Computed values

tetragonal LuSF [P4/nmm, tetragonal] was studied in PBEsol (remark: doubtful), where its static dielectric constant κ equals 16.3.
tetragonal PbZn₂HgS₄ [I4̄2m, tetragonal] was studied in r2SCAN, where its static dielectric constant κ equals 13.0.